Simulation summary

Within HSE06+D3(BJ), TaHfSeTe3 (space group P1) is found to have a V/N of 25 Å³/atom. Within HSE06, Ga2Cu2YMg (space group P-3m1) is found to have a V/N of 18 Å³/atom. AgAuAl2O4 (space group P-3m1) (2 + 2 superlattice) was studied in PBEsol, where its V/N equals 11 Å³/atom. Within PBEsol, Ru2ZrHfAs2 (space group P-4m2) is found to have a V/N of 18 Å³/atom. Within PBEsol, InVAsF6 (space group P3) (remark: doubtful: two programs disagree under PBEsol) is found to have a V/N of 19 Å³/atom. RbPtO6Cl (space group P312) (-0.5% uniaxial strain along [0001]) was studied in r2SCAN, where its V/N equals 15 Å³/atom. Within PBEsol, GaBAsSb (space group Pmm2) (P = 3 GPa) is found to have a V/N of 20 Å³/atom. Al4Ga3InLa2 (space group Amm2) was studied in MACE-MPA-0 (machine-learned potential), where its V/N equals 21 Å³/atom.